First-principles data

crystal & space group & system & functional & remark & result \\
\hline
CoSn2O5 & Cmcm & (110) surface, ending in 2 O over O, from the bulk band edges & r2SCAN+U & - & ionization potential 6.18 eV \\
tetragonal VLaO4 & - & Mo substitutional on vanadium (Mo_V) & DD-RSH-CAM & further charges may be stable & (+/0) donor level above the valence band 4.76 eV; (+/0) donor level below the conduction band 1.49 eV \\
CdCu2GeTe2Se2 & C2 & (11-1)-oriented surface, terminated by CdTeSe over Ge, from the bulk band edges & HSE06 & - & ionization potential 5.60 eV \\
Zn7Nb6 & R-3m & (01-12)-oriented surface, terminated by NbZn2 over Nb & r2SCAN & - & work function φ 4.22 eV \\